{"formula": "Co-Cu compound Co6Cu", "sg": "C2/m, monoclinic", "xc": "MACE-MPA-0 (machine-learned potential)", "formation energy [eV atom⁻¹]": 0.06}
{"formula": "Ta-Nb compound Ta2Nb5", "sg": "I4/mmm, tetragonal", "case": "(110) slab, 6.9-Å-thick slab", "xc": "HSE", "WF [eV]": 4.81}
{"formula": "CuAs2Se", "sg": "P3m1", "case": "sheet, 2 layers", "xc": "MGGAC", "remark": "doubtful", "WF [eV]": 4.44}
{"formula": "Y-Ru-Ir-Ga compound Y2RuIr3Ga4", "sg": "P-4m2, tetragonal", "xc": "r²SCAN", "a-axis length [Å]": 4.294, "cell parameter along the c axis [Å]": 9.777}